[rev-vdW-DF2] Sn5BaTe6 (space group C2/m), (010) face, thickness t = 20.4 Å (remark: doubtful: it includes the strain energy of another functional's geometry): surface energy per unit area = 0.45 J/m²
[r²SCAN+D3(BJ)] titanium(II) chloride (space group R3m), sheet, 1L: electron effective mass m* = 1.87 m_e
[HSE12s] Y3C (space group Immm), (010) face, thickness t = 5.0 Å: theoretical bandgap = 0.00 eV
[MACE-MPA-0 (machine-learned potential)] K4ZnAsP (space group R3m): volume per atom = 35.7 Å³/atom
[MGGAC] Ga2PBi (space group I-42d), (110) face, thickness t = 6.2 Å: ionization energy = 4.98 eV
[DFT-HSE06] WZrMn2O8 (space group Cmmm), (010) face, thickness t = 10.5 Å (remark: not the ground state): CBM depth below vacuum = 5.21 eV
[DFT-PBEsol] antiperovskite Sr3SnO (space group Pm-3m), S substituting for Sn, 1 in 8 (remark: doubtful): energy of substitution = 0.08 eV
[DFT-PBEsol] GaCo2Ge2 (space group P-3m1), neutral Ga self-interstitial, vs. pure elements, 30 atoms/cell: E_f = 2.27 eV